DFT results

| compound | space group | system | method | remark | computed direct gap Eg,dir [eV] |
|---|---|---|---|---|---|
| AlN2Sc(11-20) surface | R3m | 4.8 Å film | vdW-DF-cx | - | 1.595 |
| LiOSV(11-20) surface | R3m | 8.9 Å film | DFT-PBEsol | doubtful: the cells may differ in a second way, such as a distortion that only some of them made, so their differences needn't come from the stated change | 0.569 |
| SSeSn | P2/m | sheet, 1 layer | DFT (LDA) | - | 0.815 |
| YAlO3 | R-3c | (11-20) surface, 10.6 Å film | HSE06@PBE | - | 5.667 |